Calculated properties

HISS gives a (100) film of TiPt5 (about 10 Å thick, with Cu for the outermost Pt) a density of states within about 0.2 eV of the Fermi level of 0.386 states/eV per atom.
r²SCAN predicts that a substitutional nitrogen impurity at the carbon site in Fe2CoGaC in #10 (1 in 6) has a substitution energy of -0.68 eV.
r²SCAN predicts that the neutral sulfur self-interstitial in Y6As5S in #12 (36-atom cell) has a largest shift of a host atom of 0.374 Å.
r2SCAN+D3(BJ) gives Ba2YO3F in #129 a mean electron effective mass of 0.68 m_e.
HSE gives P substituting for Ge in La6SiGe2Se3 in P-1 (1 in 6) a calculated gap between filled and empty levels of 0.000 eV.
MACE-MPA-0 (machine-learned potential) gives a substitutional carbon impurity at the nitrogen site in Y2PtN2 in #139 (1 in 10) a substitution energy of 2.31 eV.
GGA-PBEsol gives a (1 1 0)-oriented surface of TiPd2Zn3 in #99 (6.7 Å film) a surface energy of 1.33 J/m2.
r²SCAN gives Fe substituting for Rh in Mg4RhCu3 in P4/mmm (1 in 4) a substitution energy of 2.05 eV.